tetragonal intermetallic TiZnIn2 (P4/mmm), Au replacing Zn, 1/8 substitution by GAM (remark: doubtful: it includes the strain energy of another functional's geometry) → substitution energy -0.36 eV
hexagonal tantalum sulfide (Ta2S3) (P6322), Nb replacing Ta (site 1 of 3), 1/24 substitution by TM (remark: doubtful: it includes the strain energy of another functional's geometry) → substitution energy -0.26 eV
ZrTi2V2N5 (R-3m), F substituting for N (next to 6 V), 1 in 20 by r2SCAN meta-GGA (remark: doubtful: the cells may be in different spin or electronic states, so their differences needn't come from the stated change) → substitution energy -2.67 eV
tetragonal Zr3GeO8 (I-42m), Ru replacing Ge, 1/4 substitution by r2SCAN meta-GGA → substitution energy 3.96 eV
tetragonal titanium iridium silicide (Ti2IrSi2) (P4/mbm), Co replacing Ir, 1/8 substitution by PET-OMat-S (machine-learned potential) → substitution energy 0.75 eV
TiS2 (I41/amd), Sn substituting for Ti, 1 in 8 by DFT-LDA (remark: doubtful: it includes the strain energy of another functional's geometry) → substitution energy 3.52 eV
triclinic VSb2Se4 (P-1), W replacing vanadium (site 1 of 2), 1/4 substitution by HSE06 hybrid DFT (remark: doubtful: it includes the strain energy of another functional's geometry) → substitution energy 4.48 eV
hexagonal ruthenium boride (Ru2B3) (P63/mmc), Os replacing Ru, 1/16 substitution by PET-OMat-S (machine-learned potential) → substitution energy 0.12 eV
zircon lutetium vanadate, Na replacing vanadium, 1/6 substitution by BLYP (remark: doubtful: it includes the strain energy of another functional's geometry) → substitution energy 12.51 eV
rhombohedral BaCoSe2O8 (R-3), S replacing O (4-fold site), 1/24 substitution by DFT (PBEsol) → substitution energy 2.45 eV
hexagonal intermetallic PuNi5 (P6/mmm), Co replacing Ni (6-fold site), 1/30 substitution by SevenNet-l3i5 (machine-learned potential) → substitution energy 0.47 eV
monoclinic Mo3S2SeTe3 (Cm), In replacing Mo (next to 1 S, 2 Se and 3 Te), 1/15 substitution by HSE06 hybrid DFT (remark: doubtful: it includes the strain energy of another functional's geometry) → substitution energy 3.89 eV
trigonal magnesium cadmium sulfide (MgCd3S4) (P3m1), Be replacing Mg, 1/4 substitution by DFT (PBEsol) → substitution energy 1.30 eV
Sc2SbTe (P4/mmm), S substituting for Te, 1 in 8 by HSE06 hybrid DFT (remark: doubtful: it includes the strain energy of another functional's geometry) → substitution energy -1.35 eV
rhombohedral intermetallic Ba3SrPt (R-3m), Ca replacing Sr, 1/7 substitution by DFT (PBEsol) → substitution energy 0.09 eV
tetragonal diplatinum silicide, Hf replacing Pt, 1/16 substitution by r2SCAN meta-GGA (remark: doubtful) → substitution energy 0.96 eV
monoclinic copper cadmium germanium selenide (Cu2CdGeSe4) (Pc), Li replacing Cd, 1/4 substitution by r2SCAN meta-GGA → substitution energy -0.88 eV
rhombohedral intermetallic Sr3Pd7In2 (R-3m), Ba replacing Sr (20-fold site), 1/12 substitution by r2SCAN meta-GGA → substitution energy 0.18 eV
Bi3TeS2 (P-3m1), Se substituting for S (6-fold site), 1 in 12 by rVV10 → substitution energy 0.25 eV
K2AuAgO4 (Pm), Cu substituting for Ag, 1 in 4 by r2SCAN+D3(BJ)-ATM → substitution energy -1.37 eV
stannite-type copper cobalt tin selenide, Bi replacing Sn, 1/4 substitution by r2SCAN+rVV10 → substitution energy 0.94 eV
2H β-gallium monoselenide, Fe replacing Se, 1/16 substitution by rVV10 (remark: doubtful) → substitution energy 3.82 eV
γ-Ti3O5 (C2/c), S substituting for O (site 1 of 3), 1 in 20 by DFT-LDA (remark: doubtful: it includes the strain energy of another functional's geometry) → substitution energy 4.37 eV
tetragonal intermetallic CoPt2Al (P4/mmm), Pb replacing Al, 1/8 substitution by DFT (PBEsol) → substitution energy 2.83 eV
K2NiF4-type calcium orthosilicate, Se replacing O (next to 2 Si), 1/20 substitution by DFT (PBEsol) → substitution energy 7.50 eV
tetragonal Ga2Se2Te (I41md), As replacing Te, 1/6 substitution by PET-OMat-S (machine-learned potential) → substitution energy 1.23 eV
A15 triniobium aluminide (Pm-3n), Ru replacing Nb, 1/24 substitution by PET-MAD-S 1.6 (machine-learned potential) → substitution energy -0.56 eV
FrRb2Ag3As2 (R-3m), Se substituting for As, 1 in 8 by PET-MAD-S 1.6 (machine-learned potential) → substitution energy -0.73 eV
orthorhombic strontium platinum gallium silicide (Sr2Pt3GaSi4) (C222), Ge replacing Si (site 1 of 3), 1/12 substitution by r2SCAN meta-GGA → substitution energy 0.36 eV
rhombohedral intermetallic Sr4HgPb2 (R-3m), Ga replacing Pb, 1/8 substitution by MACE-MPA-0 (machine-learned potential) → substitution energy 0.75 eV
cubic HInO2 (P213), Pb replacing In, 1/8 substitution by optB86b-vdW (remark: doubtful: it includes the strain energy of another functional's geometry) → substitution energy 1.94 eV
tetragonal lead diselenide (PbSe2) (I4/mcm), Zr replacing Pb, 1/8 substitution by HSE06 hybrid DFT (remark: doubtful) → substitution energy -1.29 eV